| Formula | Case | Theory | Remark | Result |
|---|---|---|---|---|
| a free-standing (011) film of 8 cation layers cut from polar orthorhombic (Pca21) ZrO2 | polar axis c, 1×2 cell, with 3 × (F⁻ added on the positive face and O replaced by F on the negative face) per 76 Å² cell | r2SCAN on r2SCAN+rVV10 geometries | not checked against measurements; includes the effect of the field from its faces' net charge; the bare film is only metastable; it may have no barrier to the lower form; only metastable | reaction energy per pair of surface charges added to the bare film, consuming HF and releasing H₂O (negative = favorable) -3.274 eV |
| free-standing Hf₀.₅Zr₀.₅O₂ slab (parent phase: tetragonal P42/nmc, orientation: (101), cation layers: 5) | indexed using lattice parameters 3.6, 3.6 and 5.2 Å, Hf planes alternating with Zr planes, 2 exchange(s) of type O → 2 F per 45 Å² on each of the two surfaces | LDA on r2SCAN+rVV10 geometries | not checked against measurements; the bare film is only metastable | reaction energy relative to the bare film per O replaced by 2 F, consuming HF and releasing H₂O (negative if favorable) -2.204 eV |
| a free-standing (001) film of 6 cation layers cut from polar orthorhombic (Pca21) HfO2 | polar axis c, 1×2 cell, with 1 × (F⁻ added on the positive face and O replaced by F on the negative face) per 52 Å² cell | one-shot HSE06 on r2SCAN+rVV10 orbitals and geometries | not checked against measurements; includes the effect of the field from its faces' net charge; rough, as the bare film leaves this phase | reaction energy per pair of surface charges added to the bare film, consuming HF and releasing H₂O (negative = favorable) 0.091 eV |